Computed values

At the DFT (PBEsol) level, Pt5Pd3Si8 [Pm] (-1% uniaxial strain along [001]) shows a volume of 14.7 Å³/atom.